Calculated properties

Task: estimate the r2SCAN+rVV10 result for the Ag2SnTe3(100) surface (space group Cmc21, orthorhombic) (top layer AgTe, then SnTe).
Answer: displacement of surface silver atoms away from the middle of the slab -0.65 angstrom and displacement of surface tellurium atoms away from the middle of the slab 0.09 angstrom

Task: estimate the DFT-r2SCAN result for the HfTiN(110) surface (space group Cmmm, orthorhombic) (top layer a half layer of N, then Hf).
Answer: surface formation energy 2.7 J m⁻²

Q: What does DD-RSH-CAM give for the S vacancy in La3ZnAlS7 (space group P63, hexagonal) (Wyckoff 6c, x = 0.1, y = 0.58, z = 0.27) (remark: further charges may be stable)?
A: The (+2/0) charge transition level above the VBM is 2.36 eV and the (+2/0) charge transition level below the CBM is 1.32 eV.

Task: estimate the r2SCAN with HSE06 band edges result for H in an interstitial position in SrLa2S2F4 (space group I4/mmm, tetragonal).
Answer: (+1/−1) charge transition level above the VBM 1.93 eV and (+1/−1) charge transition level below the CBM 0.81 eV

Task: estimate the DFT-r2SCAN result for the YbZn2As2(0001) surface (space group P-3m1, trigonal) (top layer Zn, then As).
Answer: surface formation energy 0.5 J m⁻²

Task: estimate the DFT-HSE06 result for Zr substituting for Sc in thortveitite (Sc2Si2O7).
Answer: (+1/0) charge transition level above the VBM 5.36 eV and donor ionization energy (+1/0) 1.03 eV

Q: What does DFT-HSE06 give for Li substituting for Mg in Mg3ZnS4 (space group P-43m, cubic)?
A: The (+1/−1) charge transition level above the VBM is 0.76 eV and the (+1/−1) charge transition level below the CBM is 3.34 eV.

Task: estimate the DFT-HSE06 result for F substituting for N neighboring F substituting for N in wurtzite GaN (space group P63mc, hexagonal).
Answer: metastable (+4/+3) charge transition level above the VBM 1.50 eV, metastable (+4/+3) charge transition level below the CBM 1.69 eV, metastable (+3/+2) charge transition level above the VBM 1.11 eV, metastable (+3/+2) charge transition level below the CBM 2.09 eV, metastable (+2/+1) charge transition level above the VBM 2.81 eV and metastable (+2/+1) charge transition level below the CBM 0.39 eV

Task: estimate the DFT-HSE06 result for TaOBr2 (space group C2/m).
Answer: calculated monolayer bandgap E_g 1.87 eV

Task: estimate the DFT-r2SCAN result for Li substituting for Zn neighboring Sn substituting for Zn in wurtzite ZnO (space group P63mc, hexagonal) (remark: Li_Zn probably holds its hole too weakly here).
Answer: binding energy of the complex for Li(Zn)′ + Sn(Zn)^{••} → (Li(Zn)–Sn(Zn))^{•} (> 0 is attractive) 1.04 eV

Q: What does r2SCAN with HSE06 band edges give for Bi3In4S10 (space group P-1, triclinic) (remark: only lower bounds)?
A: The p-type pinning level above the valence band edge is 0.61 eV and the n-type Fermi-level limit below the conduction band edge is 0.31 eV.

Task: estimate the r2SCAN+rVV10 result for GeSbSe (space group Pnna, orthorhombic).
Answer: depth of the monolayer conduction band minimum below the vacuum level 3.66 eV, vertical distance between the top and bottom atoms of a layer 3.38 angstrom, repeat distance per layer in the bulk 6.18 angstrom and closest interlayer contact distance 3.70 angstrom

Q: What does DD-RSH-CAM give for Cd on Te's site in MgCdTe2 (space group P3m1) (site 1a at 0 0 0.63)?
A: The (−1/−2) charge transition level above the VBM is 2.79 eV and the (−1/−2) charge transition level below the CBM is 0.00 eV.

Q: What does r2SCAN with HSE06 band edges give for the Ba vacancy in Ba2ZrTiO6 (space group Fm-3m, cubic)?
A: The (+2/+1) charge transition level above the VBM is 0.44 eV and the (+2/+1) charge transition level below the CBM is 3.43 eV.

Q: What does DFT-r2SCAN give for the PrSiP3(110) surface (space group Pna21, orthorhombic) (top layer a half layer of P, then SiP, Pr, Pr, P, SiP (out of SiP2) and P)?
A: The displacement of surface phosphorus atoms away from the middle of the slab is 0.31 angstrom.

Q: What does r2SCAN+rVV10 with HSE06 band edges give for Sn on the Hg site in wurtzite-stannite Ag2HgSnSe4 (remark: further charges may be stable)?
A: The number of unpaired electrons in the +2 charge state is 0.00 and the number of unpaired electrons in the +1 charge state is 1.